First-principles data

At the r2SCAN+rVV10 level, TlCu2SnBr8 [#2] shows a ΔHf of -0.6 eV per atom.